crystal & system & functional & C_Q(⁷³Ge) [MHz] & integrated spin magnetization in the atom's Voronoi volume [electrons] \\
\hline
rutile GeO2 & vanadium-on-Ge substitution, charge -1, spin 1, about D2h symmetry, nucleus: Ge with 6 O at 1.85 to 1.93 Å, 3.42 Å from the atom with the most spin, mean of 4 alike & DD-PBE0 on HSE06 geometries & 11.2 & 0.002 \\